bare β-Ga2O3(010), surface Ga atom (bonded to 4 O; 0.5 Å below the adsorbate-free surface's top heavy atom) beside reacted BCl3 (split into BCl2 (on Ga and O) and Cl (on Ga)), coverage 0.73 per nm² by r2SCAN+rVV10 (remark: the surface is metastable, as it has a lower form; other products may be lower) -> shortest bond length Ga-O 1.74 Å, longest bond length Ga-O 2.21 Å